Simulation summary

formula; space group; method; remark; E_f [eV atom⁻¹]
Tl4Ga4SeSTe6; Pm; BEEF-vdW; doubtful: it includes the strain energy of another functional's geometry; -0.22
Sn2Ge3Se5; Immm; PET-OMAD-S (machine-learned potential); -; -0.31
ZnNi3; I4/mmm; r²SCAN; doubtful: it includes the strain energy of another functional's geometry; -0.10
Pd2In3Bi; Fmm2; r²SCAN; -; -0.36